DFT results

Crystal  Symmetry  Case  Method  Remark  Phonon frequency (below which 50% of the heat is carried) [THz]  Phonon mean free path (below which 50% of the heat is carried) [nm]
4H-SiC  -  Zn_Si center, 4H polytype, hexagonal (h) Si site, neutral, 2 unpaired electrons, 1e20 defects/cm³, 300 K, relaxation-time approximation  r2SCAN + T-matrix and Boltzmann transport  this method missed its lab check; leaves out scattering by the defect's spin or reorientation; rough, as its electronic state depends on the k-points  2.4  1700
w-AlN  -  vacant N lattice site, charge +1, no free-carrier scattering, 1e20 defects/cm³, 300 K, relaxation-time approximation  HSE06 (partly with r2SCAN force constants) + T-matrix and Boltzmann transport  the same calculation in r2SCAN missed its lab check on dopants that give free carriers; the defect's scattering is probably a little low; a lower structure may have been missed; this charge state may not be the stable one  3.4  600
C  Fd-3m, no. 227  Li_C center, charge +1, 2 unpaired electrons, Li relaxed off the site, no free-carrier scattering, 1e20 defects/cm³, 300 K, relaxation-time approximation  HSE06 (partly with r2SCAN force constants) + T-matrix and Boltzmann transport  the same calculation in r2SCAN missed its lab check on dopants that give free carriers; leaves out scattering by the defect's spin or reorientation; from a small supercell, whose images affect the defect strongly; rough, as a distortion around the defect is nearly unstable  5.3  2000
α-Ge  -  Te_Ge center, charge +2, no free-carrier scattering, 1e20 defects/cm³, 300 K, relaxation-time approximation  r2SCAN + T-matrix and Boltzmann transport  this method missed its lab check on dopants that give free carriers  1.1  640
α-Al2O3  R-3c  C on O's site, charge -1, 1 unpaired electron, no free-carrier scattering, 1e20 defects/cm³, 300 K, relaxation-time approximation  PBEsol (partly with r2SCAN force constants) + T-matrix and Boltzmann transport  the same calculation in r2SCAN missed its lab check on dopants that give free carriers; the defect's scattering is probably a little low; leaves out scattering by the defect's spin or reorientation  4.6  52
zinc-blende GaAs  F-43m  Nb on Ga's site, neutral, 2 unpaired electrons, 1e20 defects/cm³, 300 K, relaxation-time approximation  r2SCAN + T-matrix and Boltzmann transport  this method missed its lab check; leaves out scattering by the defect's spin or reorientation  1.6  160